First-principles data

IrPS in Pca21; r2SCAN+rVV10; density: 9.37 g/cm³; energy above competing phases: -220 meV/atom; cohesive energy: 5.64 eV/atom [measured: IrPS (pyrite type): density 9.4 g/cm³ (298 K, X-ray density)]
CsKFe4O7 in F-43m; r2SCAN+U; density: 4.20 g/cm³; energy above competing phases: 97 meV/atom
Ca2CrOsO6 in P2_1/m; r2SCAN+U; density: 6.21 g/cm³; energy above competing phases: 26 meV/atom
KFe2Ni2As4 in Pmma; r2SCAN meta-GGA; density: 4.57 g/cm³; cohesive energy: 3.68 eV/atom; states at Fermi level: 0.33 per eV per atom
Na3BiMg2O6 in C2/m; r2SCAN meta-GGA; density: 5.18 g/cm³; energy above competing phases: 71 meV/atom; cohesive energy: 4.12 eV/atom
Hf3Nb2N4 in R-3m; r2SCAN meta-GGA; density: 11.65 g/cm³; cohesive energy: 7.23 eV/atom; states at Fermi level: 0.26 per eV per atom
LiSr2AlSi2 in Pnma; r2SCAN meta-GGA; density: 3.12 g/cm³; energy above competing phases: 55 meV/atom; cohesive energy: 3.45 eV/atom; states at Fermi level: 0.02 per eV per atom
TlY(CN2)2 in P-3m1; r2SCAN+rVV10; density: 4.82 g/cm³; energy above competing phases: 158 meV/atom; cohesive energy: 5.68 eV/atom